Computed values

* Li2MnO2 (No. 164), substitutional N impurity at the O site, N doping level: 25%: revPBE net spin magnetic moment per cell 9 μB, maximum site-projected spin moment 4.333 μB
* Zn2SSe (No. 160), neutral vacancy on the Zn sublattice (next to 3 S and 1 Se), supercell of 28 atoms: GGA-PBEsol (remark: doubtful) net spin magnetic moment per cell 0.197 μB, maximum site-projected spin moment 0.027 μB
* silicon(IV) oxide (SiO2) (No. 46), substitutional N impurity at the O site (site 3 of 3), N doping level: 4.17%: GGA-PBE net spin magnetic moment per cell 1 μB, maximum site-projected spin moment 0.532 μB
* Ge3Si (No. 2), substitutional Mn impurity at the Si site, 1 out of 8: r²SCAN net spin magnetic moment per cell 3.001 μB, maximum site-projected spin moment 3.633 μB
* Ge3SiO8 (C2), Bi substituting for Ge (site 2 of 2), 8.33% Bi: GGA-PBEsol net spin magnetic moment per cell 1 μB, maximum site-projected spin moment 0.212 μB
* GaAl5N6 (P31m), Si substituting for N (site 2 of 3), 1 in 18: GGA-PBEsol net spin magnetic moment per cell 0.999 μB, maximum site-projected spin moment 0.210 μB
* TaNbO5 (Pm), neutral O vacancy (site 5 of 5), 28-atom cell: GGA-PBEsol (remark: doubtful: the moment doesn't fit the electron count, so bands are partly filled on this k-mesh) net spin magnetic moment per cell 0.997 μB, maximum site-projected spin moment 0.375 μB
* GeSi3 (No. 8), neutral vacancy on the Si sublattice (site 1 of 9), supercell of 36 atoms: AM05 (remark: doubtful) net spin magnetic moment per cell 0.446 μB, maximum site-projected spin moment 0.214 μB
* HfSi7C8 (No. 6), neutral vacancy on the C sublattice (site 7 of 8), supercell of 32 atoms: rVV10 (remark: doubtful: the moment doesn't fit the electron count, so bands are partly filled on this k-mesh) net spin magnetic moment per cell 0.620 μB, maximum site-projected spin moment 0.098 μB
* SnTi2O6 (No. 5), neutral H interstitial defect, supercell of 36 atoms: GGA-PBEsol net spin magnetic moment per cell 1 μB, maximum site-projected spin moment 0.121 μB
* M'-yttrium orthotantalate (No. 13), substitutional N impurity at the O site (3-fold site), N doping level: 6.25%: LDA net spin magnetic moment per cell 1 μB, maximum site-projected spin moment 0.637 μB
* Cd2SeTe (No. 160), substitutional Sb impurity at the Se site, 1 out of 7: r²SCANh net spin magnetic moment per cell 1 μB, maximum site-projected spin moment 0.229 μB
* AlGaP2 (No. 115), substitutional Fe impurity at the Al site, Fe doping level: 10%: GGA-PBE (remark: doubtful: the moment doesn't fit the electron count, so bands are partly filled on this k-mesh) net spin magnetic moment per cell 4.188 μB, maximum site-projected spin moment 2.813 μB
* α-PbO2-type germanium(IV) oxide, substitutional Ag impurity at the Ge site, 1 out of 8: GGA-PBE net spin magnetic moment per cell 0.999 μB, maximum site-projected spin moment 0.341 μB
* copper iron tin sulphide (Cu2FeSnS4) (No. 42), substitutional Ga impurity at the Sn site, 1 out of 4: GGA-PBE (remark: doubtful) net spin magnetic moment per cell 0.143 μB, maximum site-projected spin moment 3.264 μB
* SiC3 (R3m), neutral C vacancy (next to 4 C), under -0.75% of biaxial strain in the (0001) plane ({111} on the underlying cubic axes), 28-atom cell: PBE+D3 net spin magnetic moment per cell 2 μB, maximum site-projected spin moment 0.497 μB
* monoclinic zirconium(IV) oxide, substitutional N impurity at the O site (4-fold site), N doping level: 12.5%: r²SCAN net spin magnetic moment per cell 1 μB, maximum site-projected spin moment 0.517 μB
* hexagonal RbMgF3 (P63/mmc), neutral Rb vacancy (site 1 of 2), 30-atom cell: GGA-PBEsol net spin magnetic moment per cell 1 μB, maximum site-projected spin moment 0.190 μB
* MnSe2O6 (No. 14), substitutional Sb impurity at the Se site, Sb doping level: 25%: GGA-PBEsol net spin magnetic moment per cell 5 μB, maximum site-projected spin moment 2.554 μB
* MnNiTi2O6 (No. 146), substitutional Ga impurity at the Ti site (site 1 of 2), 1 out of 8: MS2 (remark: not the ground state) net spin magnetic moment per cell 27 μB, maximum site-projected spin moment 4.316 μB
* K2MgZnF6 (No. 225), neutral vacancy on the K sublattice, supercell of 30 atoms: GGA-PBE (remark: doubtful) net spin magnetic moment per cell 1 μB, maximum site-projected spin moment 0.096 μB
* Li2MnCl4 (No. 69), neutral vacancy on the Cl sublattice (5-fold site), supercell of 28 atoms: GGA-PBE (remark: doubtful) net spin magnetic moment per cell 0.071 μB, maximum site-projected spin moment 4.226 μB
* LaYNb2O8 (C2), Mo substituting for Nb (site 2 of 2), 1 in 4: PBEsol+U net spin magnetic moment per cell 1 μB, maximum site-projected spin moment 0.860 μB
* boron nitride (BN) (No. 156), substitutional Zn impurity at the B site (site 1 of 2), biaxial ε_∥ = +1% on (0001), doping level 1/18: LDA net spin magnetic moment per cell 1 μB, maximum site-projected spin moment 0.108 μB
* W2S3Se (No. 156), neutral vacancy on the W sublattice (next to 6 S), +1% biaxial strain in the (0001) plane, 24-atom supercell: HSE06 (remark: doubtful) net spin magnetic moment per cell 0.000 μB
* Al2PAs (No. 160), substitutional Pb impurity at the Al site (next to 3 As and 1 P), in-plane biaxial strain of -1%, (0001) orientation (pseudocubic {111}), 1-in-14 substitution: LDA (remark: doubtful) net spin magnetic moment per cell 0.374 μB, maximum site-projected spin moment 0.038 μB
* GeSiC2 (No. 156), neutral vacancy on the C sublattice (next to 4 Ge), supercell of 32 atoms: GGA-PBEsol (remark: doubtful) net spin magnetic moment per cell 0.438 μB, maximum site-projected spin moment 0.066 μB
* 1T-SnSe2 (P-3m1), In substituting for Sn, 1 in 9: PBE+D3(BJ) (remark: doubtful) net spin magnetic moment per cell 0.499 μB, maximum site-projected spin moment 0.058 μB
* NaCdO2 (No. 166), substitutional Mn impurity at the Cd site, Mn doping level: 25%: GGA-PBE net spin magnetic moment per cell 1.297 μB, maximum site-projected spin moment 2.292 μB
* Al4HfTiO10 (No. 38), substitutional N impurity at the O site (next to 2 Al and 2 Hf), N doping level: 5%: WC net spin magnetic moment per cell 1 μB, maximum site-projected spin moment 0.240 μB
* GaAlN2 (C222), Pb substituting for Al, under -0.5% of biaxial strain in the (110) plane ({100} on the underlying cubic axes), 1 in 8: GGA-PBE net spin magnetic moment per cell 0.925 μB, maximum site-projected spin moment 0.128 μB
* rhombohedral barium metatitanate (No. 160), substitutional In impurity at the Ti site, In doping level: 25%: HSE06 (remark: doubtful) net spin magnetic moment per cell 0.498 μB, maximum site-projected spin moment 0.054 μB